| Formula | Space group | System | Method | Remark | Result |
|---|---|---|---|---|---|
| isolated Cu adatom on C2/m-phase CuAl(11-1) with Al surface termination | - | lowest-energy p(1×1) displacement pattern found for the top atoms, Miller indices for β = 125° | RPBE + transition-state theory with r2SCAN vibrations | the same calculation in r2SCAN missed its lab check on pure metals' adatoms; another, rearranged cut of this plane is lower; this form of the face wouldn't be stable in equilibrium | log10 D_defect (cm²/s) at 300 °C, ∥ [1-10] -9.4; log₁₀ δD (surface mass transport, cm³/s, 100 °C, along [1-10], stoichiometric) -25.3; log₁₀ δD (surface mass transport, cm³/s, 300 °C, along [1-10], stoichiometric) -20.0; log₁₀ δD (surface mass transport, cm³/s, 400 °C, along [1-10], stoichiometric) -18.6 |
| tetragonal dihafnium silicide (Hf2Si) | #140 | Si interstitial (Si_i) | PBEsol + transition-state theory with r2SCAN vibrations | the same calculation in r2SCAN missed its lab check on diffusion in compounds; a lower path may exist | log10 of the defect diffusivity in the basal plane in cm²/s at 300 °C -16.2 |
| Ru vacancy defect on the Os2Al3-type Ru2Al3(110) surface terminated by both Al and Ru atoms | - | ideal bulk termination | PBEsol + transition-state theory with r2SCAN vibrations | the same calculation in r2SCAN missed its lab check on pure metals' adatoms; a lower path may exist; this ideal face wouldn't be stable in equilibrium; uses lower magnetic states in which it wasn't relaxed | log10 of the defect diffusion coefficient in cm²/s at 300 °C perpendicular to [-110] -24.0; lg(δD) for surface mass transport, δD in cm³/s, T = 100 °C, across [-110], stoichiometric crystal -50.8; lg(δD) for surface mass transport, δD in cm³/s, T = 300 °C, across [-110], stoichiometric crystal -36.0; lg(δD) for surface mass transport, δD in cm³/s, T = 400 °C, across [-110], stoichiometric crystal -32.0 |
| Al vacancy on the Al/Ni-terminated (110) surface of CsCl-type NiAl | - | ideal bulk termination | r2SCAN + transition-state theory with r2SCAN vibrations | this method missed its lab check on pure metals' adatoms | log10 D_defect (cm²/s) at 300 °C, ∥ [001] -12.6; log₁₀ δD (surface mass transport, cm³/s, 100 °C, along [001], stoichiometric) -48.8; log₁₀ δD (surface mass transport, cm³/s, 300 °C, along [001], stoichiometric) -35.2; log₁₀ δD (surface mass transport, cm³/s, 400 °C, along [001], stoichiometric) -31.5 |
| Rh adatom on the mixed Al/Rh-terminated RhAl(211) surface (CsCl structure) | - | ideal bulk termination | r2SCAN + transition-state theory with r2SCAN vibrations | this method missed its lab check on pure metals' adatoms; uses lower magnetic states in which it wasn't relaxed; this ideal face wouldn't be stable in equilibrium | log10 D_defect (cm²/s) at 300 °C, ∥ [01-1] -19.9; log₁₀ δD (surface mass transport, cm³/s, 100 °C, along [01-1], stoichiometric) -52.9; log₁₀ δD (surface mass transport, cm³/s, 300 °C, along [01-1], stoichiometric) -37.3; log₁₀ δD (surface mass transport, cm³/s, 400 °C, along [01-1], stoichiometric) -33.0 |
| the Al vacancy on Al/Cu-terminated D513 Cu2Al3(11-20) | - | ideal cut | RPBE + transition-state theory with r2SCAN vibrations | the same calculation in r2SCAN missed its lab check on pure metals' adatoms; this ideal face wouldn't be stable in equilibrium | log10 D_defect (cm²/s) at 300 °C, ∥ [001] -7.3; log₁₀ δD (surface mass transport, cm³/s, 100 °C, along [001], stoichiometric) -27.1; log₁₀ δD (surface mass transport, cm³/s, 300 °C, along [001], stoichiometric) -21.3; log₁₀ δD (surface mass transport, cm³/s, 400 °C, along [001], stoichiometric) -19.6 |
| orthorhombic rhodium monosilicide (RhSi) | #62 | Rh vacancy (VRh) | r2SCAN + transition-state theory with r2SCAN vibrations | this method missed its lab check on diffusion in compounds; a lower path may exist | base-10 logarithm of the a-axis defect diffusivity in cm²/s at 300 °C -24.1 |
| orthorhombic titanium disilicide (TiSi2) | #63 | Si interstitial (Si_i) | RPBE + transition-state theory with r2SCAN vibrations | the same calculation in r2SCAN missed its lab check on diffusion in compounds | base-10 logarithm of the a-axis defect diffusivity in cm²/s at 300 °C -8.2 |
| Ni2Si | Pnma | Ni vacancy | r2SCAN + transition-state theory with r2SCAN vibrations | this method missed its lab check on diffusion in compounds | log10 Dd ∥ b (defect diffusivity in cm²/s, T = 300 °C) -10.9 |
| the Si adatom on Ca-terminated CrB-type CaSi(010) | - | ideal cut, lowest-energy termination | r2SCAN + transition-state theory with r2SCAN vibrations | this method missed its lab check on pure metals' adatoms; uses lower magnetic states in which it wasn't relaxed | log10 of the defect diffusion coefficient in cm²/s at 300 °C perpendicular to [001] -16.7; lg(δD) for surface mass transport, δD in cm³/s, T = 100 °C, across [001], stoichiometric crystal -38.1; lg(δD) for surface mass transport, δD in cm³/s, T = 300 °C, across [001], stoichiometric crystal -27.9; lg(δD) for surface mass transport, δD in cm³/s, T = 400 °C, across [001], stoichiometric crystal -25.1 |
| tetragonal ditantalum silicide (Ta2Si) | #140 | Ta interstitial (Ta_i) | r2SCAN + transition-state theory with r2SCAN vibrations | this method missed its lab check on diffusion in compounds; its lowest form is Ta on Si's site plus Si interstitial | log10 Dd ∥ c (defect diffusivity in cm²/s, T = 300 °C) -15.5 |
| Al vacancy on Al-terminated L12 Al3Zr(110) | - | most stable bulk-truncated termination | RPBE + transition-state theory with r2SCAN vibrations | the same calculation in r2SCAN missed its lab check on pure metals' adatoms | log10 of the defect diffusion coefficient in cm²/s at 300 °C perpendicular to [001] -10.3; lg(δD) for surface mass transport, δD in cm³/s, T = 100 °C, across [001], stoichiometric crystal -26.6; lg(δD) for surface mass transport, δD in cm³/s, T = 300 °C, across [001], stoichiometric crystal -20.9; lg(δD) for surface mass transport, δD in cm³/s, T = 400 °C, across [001], stoichiometric crystal -19.3 |
| Y adatom on Al/Y-terminated D019 Al3Y(10-10) | - | most stable bulk-truncated termination | RPBE + transition-state theory with r2SCAN vibrations | the same calculation in r2SCAN missed its lab check on pure metals' adatoms | log10 D_defect (cm²/s) at 300 °C, ∥ [001] -17.5; log₁₀ δD (surface mass transport, cm³/s, 100 °C, along [001], stoichiometric) -52.5; log₁₀ δD (surface mass transport, cm³/s, 300 °C, along [001], stoichiometric) -37.0; log₁₀ δD (surface mass transport, cm³/s, 400 °C, along [001], stoichiometric) -32.8 |
| Nb vacancy on Al-terminated D022 Al3Nb(110) | - | most stable bulk-truncated termination | PBEsol + transition-state theory with r2SCAN vibrations | the same calculation in r2SCAN missed its lab check on pure metals' adatoms; a lower path may exist; an unusually large prefactor, for which the harmonic approximation is untested | log10 D_defect (cm²/s) at 300 °C, ∥ [-110] -39.9; log₁₀ δD (surface mass transport, cm³/s, 100 °C, along [-110], stoichiometric) -96.0; log₁₀ δD (surface mass transport, cm³/s, 300 °C, along [-110], stoichiometric) -64.2; log₁₀ δD (surface mass transport, cm³/s, 400 °C, along [-110], stoichiometric) -55.4 |
| cubic nickel disilicide (NiSi2) | #225 | V_Ni-V_Si divacancy | PBEsol + transition-state theory with r2SCAN vibrations | the same calculation in r2SCAN missed its lab check on diffusion in compounds; an unusually large prefactor, for which the harmonic approximation is untested | log₁₀ of the defect's own diffusivity (cm²/s, not multiplied by defect concentration) at 300 °C -12.1 |
| Si vacancy on the Si/Zr-terminated (001) surface of CrB-type ZrSi | - | ideal bulk termination | RPBE + transition-state theory with r2SCAN vibrations | the same calculation in r2SCAN missed its lab check on pure metals' adatoms; may depend on the cell's size; this ideal face wouldn't be stable in equilibrium | log10 of the defect diffusion coefficient in cm²/s at 300 °C perpendicular to [100] -23.5; lg(δD) for surface mass transport, δD in cm³/s, T = 100 °C, across [100], stoichiometric crystal -65.5; lg(δD) for surface mass transport, δD in cm³/s, T = 300 °C, across [100], stoichiometric crystal -45.3; lg(δD) for surface mass transport, δD in cm³/s, T = 400 °C, across [100], stoichiometric crystal -39.7 |
| tetragonal lanthanum disilicide (LaSi2) | #141 | La–vacancy pair on the Si sublattice | r2SCAN + transition-state theory with r2SCAN vibrations | this method missed its lab check on diffusion in compounds; uses lower magnetic states in which it wasn't relaxed | log10 of the defect diffusivity in the basal plane in cm²/s at 300 °C -23.8 |
| the W adatom on bcc W(110) | - | ideal cut | RPBE + transition-state theory with r2SCAN vibrations | the same calculation in r2SCAN missed its lab check | log10 of the defect diffusion coefficient in cm²/s at 300 °C perpendicular to [001] -10.7; decimal logarithm of the surface diffusion product δD_s in cm³/s at 100 °C, across [001] -37.6; decimal logarithm of the surface diffusion product δD_s in cm³/s at 300 °C, across [001] -27.9; decimal logarithm of the surface diffusion product δD_s in cm³/s at 400 °C, across [001] -25.3 |
| vacancy on the Al sublattice at the Al/Li-terminated (111) facet of L1_2-type Al3Li | - | lowest-energy surface reconstruction found within the (1×1) cell | PBEsol + transition-state theory with r2SCAN vibrations | the same calculation in r2SCAN missed its lab check on pure metals' adatoms; its lowest form is Al vacancy plus Li on Al's site plus Al on Li's site; a lower form of the defect may exist; this form of the face wouldn't be stable in equilibrium | log10 D_defect (cm²/s) at 300 °C, ∥ [10-1] -7.7; log₁₀ δD (surface mass transport, cm³/s, 100 °C, along [10-1], stoichiometric) -23.1; log₁₀ δD (surface mass transport, cm³/s, 300 °C, along [10-1], stoichiometric) -18.7; log₁₀ δD (surface mass transport, cm³/s, 400 °C, along [10-1], stoichiometric) -17.5 |
| monoclinic AuAl | #11 | Al–vacancy pair on the Au sublattice, cell_angle_beta 92 | r2SCAN + transition-state theory with r2SCAN vibrations | this method missed its lab check on diffusion in compounds; a lower path may exist | log10 Dd ∥ b (defect diffusivity in cm²/s, T = 300 °C) -10.2 |
| single aluminum atom adsorbed on the Al-terminated (101) facet of Al3V in the D022 phase | - | most stable bulk-truncated termination | PBEsol + transition-state theory with r2SCAN vibrations | the same calculation in r2SCAN missed its lab check on pure metals' adatoms; this ideal face wouldn't be stable in equilibrium | log10 of the defect diffusion coefficient in cm²/s at 300 °C perpendicular to [010] -11.2 |
| tetragonal diplatinum silicide (Pt2Si) | #139 | V_Pt-V_Si divacancy | PBEsol + transition-state theory with r2SCAN vibrations | the same calculation in r2SCAN missed its lab check on diffusion in compounds; a lower path may exist | log10 Dd ∥ c (defect diffusivity in cm²/s, T = 300 °C) -12.6 |
| tetragonal dizirconium silicide (Zr2Si) | #140 | Si interstitial (Si_i) | r2SCAN + transition-state theory with r2SCAN vibrations | this method missed its lab check on diffusion in compounds; a lower path may exist | log10 of the defect diffusivity in the basal plane in cm²/s at 300 °C -14.1 |
| tetragonal copper dialuminide (CuAl2) | #140 | V_Cu-V_Al divacancy | r2SCAN + transition-state theory with r2SCAN vibrations | this method missed its lab check on diffusion in compounds | log10 Dd ∥ c (defect diffusivity in cm²/s, T = 300 °C) -7.4 |